Calculated properties

monoclinic NaAg3Br3I (Cm, monoclinic) by DFT-HSE06 (remark: doubtful: it includes the strain energy of another functional's geometry) → mixing energy relative to Ag4Br3I and Na4Br3I in the I-42m structure -1.637 meV/atom
tetragonal K2HgSiSe4 (I-42m, tetragonal) by PET-MAD-S 1.6 (machine-learned potential) → G_VRH 11.99 GPa, isotropic Young's modulus in the Voigt–Reuss–Hill (VRH) scheme 30.71 GPa, single-crystal elastic constant C11 38.69 GPa, single-crystal elastic constant C12 13.66 GPa, single-crystal elastic constant C13 9.45 GPa, single-crystal elastic constant C33 73.69 GPa
trigonal HfSeTe (P3m1, trigonal) by r²SCAN+D3(BJ) → lowest Γ-point phonon frequency excluding acoustic modes (imaginary reported as negative) 91.30 1/cm
tetragonal Al4PAs2Sb (I-42m, tetragonal), ε_[100] = +2%, uniaxial by DFT-r2SCAN → energy difference ΔE with respect to the unstrained lattice 2.364 meV/atom, uniaxial stress (+ tensile, − compressive) 1.632 GPa
tetragonal CaTiCu2Ge (I-4m2, tetragonal) by revTPSS → volume 17.2 A^3/atom
hexagonal Sc3PtGa2Al3 (P-62m, hexagonal) by DFT-r2SCAN → phonon-limited basal-plane resistivity at 300 K 41.39 micro-ohm cm, 300 K lattice-scattering resistivity along c 20.28 micro-ohm cm, λ 0.160, 300 K electron mean free path 12.73 nm
trigonal TiSnPtS6 (P3m1, trigonal) by HSE06+D3(BJ) → E_f -0.87 eV atom⁻¹
Ti2CuAl3 (R-3m), +0.75% biaxial strain in the (11-20) plane by DFT (LDA) → DOS within ~0.2 eV of E_F 1.022 states/eV per atom, maximum site-projected spin moment 0.000 μB
tetragonal Ni2AuGa (P4/mmm, tetragonal) by DFT-PBEsol → volume 12.8 A^3/atom
rhombohedral B2AsSb (R3m, rhombohedral) by DD-r²SCANH → computed band-gap energy 1.26 eV
In4BiSb3 (I4mm) by DFT (LDA) (remark: doubtful: it relaxed to a cell whose proportions differ from the given one's by over 8%) → lowest Γ-point phonon frequency excluding acoustic modes (imaginary reported as negative) 31.81 1/cm
orthorhombic TaMoPt2Al4 (Pmmm, orthorhombic) by BEEF-vdW → E_f -0.47 eV atom⁻¹
NaK2AgO2 (I4/mmm) by PET-OMat-S (machine-learned potential) → lowest Γ-point phonon frequency excluding acoustic modes (imaginary reported as negative) -40.09 1/cm
monoclinic Ti3Nb2AlRu6 (C2/m, monoclinic) by DFT-r2SCAN → Nb–neighbour distance averaged over the 8 closest atoms 2.674 angstrom, Al–neighbour distance averaged over the 8 closest atoms 2.672 angstrom
rhombohedral Lu5C (R-3m, rhombohedral) by DFT-PBEsol → E_f -0.16 eV atom⁻¹
tetragonal Mg5S4Te (I-4m2, tetragonal), +0.75% biaxial strain parallel to (001) by DFT-HSE06 → strain perpendicular to the (001) plane -1.110 %